At the DFT (PBEsol) level, Hf3ON (space group R3m) (same cell size and shape as Hf3CN) shows a density of states within about 0.2 eV of the Fermi level of 0.386 states/eV per atom, a Drude plasma energy (mean over directions) of 4.774 eV, a Drude plasma energy (in the basal plane) of 3.874 eV, a Drude plasma energy (along c) of 6.192 eV, a resistivity times mean free path, ρλ (mean over directions) of 13.23 10⁻¹⁶ Ω m² and a resistivity times mean free path, ρλ (in the basal plane) of 19.20 10⁻¹⁶ Ω m².

At the r2SCAN meta-GGA level, Mg2Zn3CdSe4Te2 (space group P1) shows a lowest optical phonon at the zone centre (negative if imaginary) of 45.49 cm⁻¹, a mean electronic relative permittivity of 5.989 and a long-wavelength refractive index (mean over directions) of 2.447.